Calculated properties

initially bare monoclinic HfO2(-111), after replacing 5.3 O per nm² by 2 Cl each, 1.31 nm² cell; RPBE//r2SCAN+rVV10 (remark: a rebuilt layer, which a real surface needn't reach); vacuum level shift relative to the unmodified surface, referenced to the electrostatic potential deep in the slab 2.24 eV
rearranged configuration of the OH-covered amorphous SiO₂ surface after exchange of 4.1 OH groups per nm² for Cl, simulation cell with a 1.45 nm² cross-section parallel to the surface; RPBE//r2SCAN+rVV10 (remark: a rebuilt layer, which a real surface needn't reach; one patch of a glass that a learned potential made); vacuum level shift relative to the unmodified surface, referenced to the electrostatic potential deep in the slab 0.64 eV
GaN(0001) surface precovered with 3/4 ML OH and 1/4 ML H₂O atop Ga, with 1.0 HCl per nm² then adsorbed, simulation cell with a 1.05 nm² cross-section parallel to the surface; rev-vdW-DF2//r2SCAN+rVV10 (remark: the polar slab has an unscreened field; the starting surface has a lower form); vacuum level shift relative to the unmodified surface, referenced to the electrostatic potential deep in the slab 0.38 eV
initially bare Si(100), with buckled dimers (p(2×2)), after adsorbing 0.8 HBr per nm², 1.18 nm² cell; RPBE//r2SCAN+rVV10 (remark: r2SCAN+rVV10 missed its lab check on level shifts); vacuum level shift relative to the unmodified surface, referenced to the electrostatic potential deep in the slab 0.07 eV
otherwise bare (10-10) surface of β-Si₃N₄ with 4.5 Cl adatoms per nm², simulation cell with a 1.32 nm² cross-section parallel to the surface; RPBE//r2SCAN+rVV10 (remark: a rebuilt layer, which a real surface needn't reach); vacuum level shift relative to the unmodified surface, referenced to the electrostatic potential deep in the slab 0.23 eV
pristine rutile TiO₂(110) after substitution of 2 Br for each of 5.2 O/nm², simulation cell with a 1.15 nm² cross-section parallel to the surface; rev-vdW-DF2//r2SCAN+rVV10 (remark: a rebuilt layer, which a real surface needn't reach; sensitive to the slab's thickness); vacuum level shift relative to the unmodified surface, referenced to the electrostatic potential deep in the slab 0.72 eV
HCl-treated Al₂O₃(0001) (alpha phase, bare before treatment, 5.1 molecules adsorbed per nm²), simulation cell with a 1.37 nm² cross-section parallel to the surface; HSE06//r2SCAN+rVV10; vacuum level shift relative to the unmodified surface, referenced to the electrostatic potential deep in the slab 2.62 eV
AlN(10-10), with one OH on each top Al and one H on each top N, after adsorbing 6.5 HCl per nm², 0.93 nm² cell; RPBE//r2SCAN+rVV10 (remark: a rebuilt layer, which a real surface needn't reach; the starting surface has a lower form); vacuum level shift relative to the unmodified surface, referenced to the electrostatic potential deep in the slab 0.70 eV